According to HSE06, a Ge-site vacancy close to the SiO2/Si0.25Ge0.75(001) interface with relaxed Si0.25Ge0.75 (in the Si0.25Ge0.75, 4.7 Å away from interface 2, site bonded to 3 germanium and 1 silicon atoms) (remark: one site in one model; includes a wider rearrangement of the stack; not converged with the cell's size; this method missed its lab check) has a vertical charge transition level above the Si0.25Ge0.75 VBM (charge 0 → -1) of 0.41 eV, a Franck-Condon relaxation energy in charge state -1 after the vertical transition from 0 of 0.20 eV, a vertical charge transition level above the Si0.25Ge0.75 VBM (charge -1 → 0) of 0.02 eV, a Franck-Condon relaxation energy in charge state 0 after the vertical transition from -1 of 0.18 eV and a mass-weighted displacement ΔQ between charge states 0 and -1 of 5.8 amu^½ Å.